## Al2SiTe (I-42d)
PBEsol results
remark: doubtful
average electron effective mass: 0.33 m0

## Ta3TiRu2Rh2Co4Al4 (Fmm2)
SCAN+rVV10 results
remark: doubtful: it includes the strain energy of another functional's geometry
energy of mixing ΔE_mix (reference states: Ti2RuRhCo2Al2 and Ta2RuRhCo2Al2, both in space group P-4m2): -0.932 meV per atom

## Ga4Al2PAs5 (R3)
r2SCAN results
lattice parameter a: 6.879 Å
c-axis length: 19.64 Å

## orthorhombic CdP2, lithium substituting for phosphorus (site 1 of 2), 1 of 16 replaced
evGW0@r²SCAN results
calculated largest E_g near the Fermi energy: 1.599 eV
calculated HOMO-LUMO energy gap ΔE_HL: 1.599 eV
observed: undoped CdP2 (phase not stated): band gap = 2.02 eV

## W2OF8 (C2/m), niobium substituting for tungsten, 1 of 6 replaced
LDA results
substitutional energy: -3.0 eV

## intermetallic V6RuCo (Pm-3), iridium substituting for cobalt, 1 of 4 replaced
PBEsol results
substitutional energy: -1.2 eV

## W4S4TeSe3 (Cm)
r²SCAN+D3(BJ) results
enthalpy of formation: -0.7 eV per atom

## CdSb2 (cadmium antimonide) (P-3m1)
LDA results
density of states within about 0.4 eV of the Fermi energy: 0.434 states/eV per atom

## La4GeSb (P21/m)
r2SCAN results
shortest interatomic contact: 3.011 Å

## NiAuTe4 (nickel gold telluride) (P2/m), neutral vacant tellurium site (4-fold site), 24-atom supercell
PBEsol results
density of states within about 0.4 eV of the Fermi energy: 0.533 states/eV per atom

## intermetallic CrFeCo2 (I-4m2)
MEAM (force field) results
remark: without LO-TO splitting
maximum zone-center phonon frequency (no LO-TO splitting): 262 cm-1

## Ba4Ga6Al8SiGe (I-42m)
r²SCAN+D3(BJ) results
remark: doubtful
density of states within about 0.4 eV of the Fermi energy: 0.195 states/eV per atom